Simulation summary

formula & space group & case & theory & remark & result \\
\hline
Ag2SiS3 & P21/c & - & G0W0@r²SCAN (with r²SCAN's spin-orbit coupling added) & - & calculated minimum direct band gap (G0W0+SOC) 2.82 eV; calculated ΔE_g (direct minus fundamental, SOC-corrected G0W0) 0.20 eV \\
rhombohedral magnesium scandium aluminum oxide MgScAlO4 & R3m, #160 & (11-23) surface & r²SCAN & - & surface energy per unit area 1.69 J m⁻² \\
monoclinic lithium calcium gallium nitride LiCaGaN2 & P2_1/c, #14 & - & r²SCAN & - & modulus of elasticity in shear 92 GPa; modulus of elasticity 218 GPa \\
monoclinic Nb12O29 & - & - & r²SCAN & the magnetic order is undecided & maximum local magnetic moment 0.10 μ_B; magnetization 0.03 T; spin polarization ratio at the Fermi energy (absolute value) 57 % \\